DFT results

Rb<sub>6</sub>Mn<sub>2</sub>ZrO<sub>2</sub>F<sub>10</sub> [I4/mmm, No. 139] | r2SCAN+U+rVV10 | density: 4.28 g/cm³ | energy above competing phases: 16 meV/atom
Zn4OS3 [P-43m] | HSE06 | lattice thermal conductivity along a at 300 K by the Boltzmann equation in HSE06: 21.01 W/(m K) | lattice thermal conductivity along b at 300 K by the Boltzmann equation in HSE06: 21.01 W/(m K) | lattice thermal conductivity along c at 300 K by the Boltzmann equation in HSE06: 21.01 W/(m K) | free path beyond which half of the heat is carried at 300 K by the Boltzmann equation in HSE06: 241.7 nm | mean lattice thermal conductivity with one isotope of each element at 300 K by the Boltzmann equation in HSE06: 21.86 W/(m K) | share of the heat-carrying phonons' scattering that is by four-phonon collisions at 300 K by the Boltzmann equation in HSE06: 15.8 %